Q: What does PW91 give for a 2D form of WVSe$_{2}$Te$_{2}$ (ε$_{xx}$ = +6%, other strain components zero, x ∥ shortest lattice vector)?
A: The electronic density of states near the Fermi level (within about 0.2 eV) is 0.550 states/eV per atom.

Q: What does MACE-MPA-0 (machine-learned potential) give for Hf$_{2}$ZrCN$_{2}$ (space group I4/mmm)?
A: The atomic volume is 12.0 Å³ per atom.

Task: estimate the r2SCAN+rVV10 result for gold dioxide (AuO$_{2}$) (space group Fmmm) (relaxed from Fmmm structure 1).
Answer: lattice parameter a 3.030 Å, calculated density 8.110 g cm⁻³, average nearest-neighbor distance ⟨d$_{NN}$⟩ 1.958 Å and shortest interatomic distance involving Au 1.958 Å

Q: What does SCAN give for AlB$_{3}$N$_{2}$As$_{2}$ (space group R3m) (remark: doubtful: it includes the strain energy of another functional's geometry)?
A: The ΔE$_{f}$ is -0.36 eV per atom.

When RhFe (Pm-3m) is measured, the saturation moment per atom is 1.85 μB (CsCl-type, polycrystal, 52.0 at.% Rh; high-temperature ferromagnetic phase, extrapolated to 0 K, magnetization).
Q: What does DFT (PBE) give for CsCl-type RhFe?
A: The net magnetic moment μ is 2.08 μB per atom.

Task: estimate the DFT (LDA) result for Sc2GaAlO6 (space group P-6m2).
Answer: K$_{0}$ 216 GPa

Q: What does AM05 give for Na$_{2}$CuBr$_{3}$ (space group P$\bar{3}$m1)?
A: The calculated direct band gap is 1.448 eV.

Q: What does mBJ give for LiBiO3 (space group R-3c) (remark: doubtful)?
A: The hole eff. mass (directional harmonic avg.) is 2.093 m_0.